First-principles data

Compound & Functional & Remark & Adsorption-induced work-function shift ΔΦ at θ = 1/4 ML [eV] \\
\hline
oxygen adsorbed on Hf(0001) strained by +1.5% & the mean of r²SCAN and BEEF-vdW & may be unconverged & -0.30 \\
O-covered Ni–Cu–Ni(111) surface under a strain of +2% & r²SCAN & may be unconverged & 0.50 \\